Simulation summary

| Compound | Symmetry | Theory | Remark | Formation energy [eV/atom] |
|---|---|---|---|---|
| Pt3PbS4 | Pmmm, No. 47 | DFT-LDA | - | -0.39 |
| ordered Si0.25Ge0.75 | P63mc, No. 186 | PET-MAD-S 1.6 (machine-learned potential) | - | 0.01 |
| PbGeAs2 | R3m, No. 160 | PET-OMat-S+D3(BJ) (machine-learned potential) | - | 0.15 |
| Ni12PtFeMn2 | Pmmm, No. 47 | DFT-LDA | doubtful: it includes the strain energy of another functional's geometry | -0.02 |
| GeSiN2O | Cm, No. 8 | DFT (PBEsol) | - | -1.14 |
| Ag3Rb5 | P3m1, No. 156 | PET-OMat-S (machine-learned potential) | - | 0.10 |
| SMoO6 | P4/mmm, No. 123 | r2SCAN meta-GGA | doubtful: it includes the strain energy of another functional's geometry | -1.04 |
| Co7Ti4Ge3Si3 | R3m, No. 160 | r2SCAN meta-GGA | - | -0.57 |
| NiPtFe2 | I4/mmm, No. 139 | LAK | doubtful: it includes the strain energy of another functional's geometry | -0.22 |
| Ag6AlSn | Pmm2 | MACE-MPA-0 (machine-learned potential) | - | -0.03 |
| InSc5N6 | P2/m, No. 10 | WC | doubtful: it includes the strain energy of another functional's geometry | -1.93 |
| Mg2CdSnO4 | Pm | SevenNet-0+D3(BJ) (machine-learned potential) | - | -1.86 |
| ZrMoCN | P3m1 | DFT (PBEsol) | - | -0.54 |
| BaPbTi2O6 | P4/mmm | SCAN | doubtful: it includes the strain energy of another functional's geometry | -3.00 |
| SnFe3C | Pm-3m, No. 221 | r2SCAN meta-GGA | - | 0.34 |
| SnZrSr2O6 | P4/m, No. 83 | DFT (PBEsol) | - | -2.88 |